First-principles data

According to HSE06 on r2SCAN geometries, an O atom (neighbours Ga at 1.75 Å (which has 3 O), Zn at 1.98 Å (5 O), Zn at 2.01 Å (4 O); 3.06 Å from the defect) at an O vacancy (charge +2; the missing O was bonded to 2 Ga and 1 Zn; nearest metals Ga at 2.3 Å, Ga at 2.8 Å, Zn at 3.4 Å and In at 4.0 Å) in amorphous InGaZnO4 of low density (5.24 g/cm³) (remark: such values missed their lab check; a learned potential made the glass) has a quadrupole coupling C_Q of ¹⁷O of -5.56 MHz and a field-gradient asymmetry η of 0.77.